Simulation summary

We ran HISS on an O vacancy near the interface of SiO2 on polar 4H-SiC surfaces (depth 1.7 Å in a-SiO2 from interface 2 with the C face (000-1) of 4H-SiC, site with 2 Si neighbours) (remark: one site in one model; involves a charge that breaks a bond of the interface's own; the same calculation in HSE06 missed its lab check) and found that its E(0/-1) − EV in terms of the 4H-SiC valence band edge is 2.68 eV.